DFT results

Formula, Case, Functional, Remark, Change on doping in the vacuum-level step (polarization's positive face minus polarization's negative face) [eV]
"freestanding (111)-oriented ZrO2 thin film 6 cation layers thick, cut from the ferroelectric orthorhombic Pca2_1 phase", "polar c axis, 1×2 cell, 2 OH⁻ on the P+ face, 2 H⁺ on the P− face and 1 Si_Zr per 92 Å², Si in the P+ surface cation layer", PBEsol on r²SCAN+rVV10 geometries, not checked against measurements; includes a lasting rearrangement of the host; sensitive to the arrangement of H, -0.15
"freestanding (111)-oriented Hf0.5Zr0.5O2 thin film 6 cation layers thick, cut from the ferroelectric orthorhombic Pca2_1 phase", "polar axis c, Hf and Zr in alternate planes, with 1 × (OH⁻ added on the positive face and H⁺ added on the negative face), doped with 1 Sr for Hf and 1 O vacancy per 45 Å² cell, dopants in the outermost cation layer at the polarization's positive face", r²SCAN+rVV10, not checked against measurements; includes a lasting rearrangement of the host; sensitive to the arrangement of H, -0.95